DFT results

amorphous InGaZnO4, O atom (bonded to 2 In and 1 Zn; 3.70 Å from the defect) at an O vacancy holding one H (charge +1; as H on metal; the missing O was bonded to 3 In; nearest metals In at 2.0 Å, In at 2.1 Å, In at 2.3 Å, Zn at 3.1 Å and In at 3.1 Å) by r2SCAN meta-GGA (remark: not checked against measurements; a learned potential made the glass; without the cell's charged background, about 0.2 eV higher per unit of positive charge; with the core hole its sign may differ) => initial-state chemical shift of the O 1s binding energy from its mean in the defect-free film -0.49 eV, initial-state O 1s core-level binding energy shift relative to the same atom in the defect-free structure 0.01 eV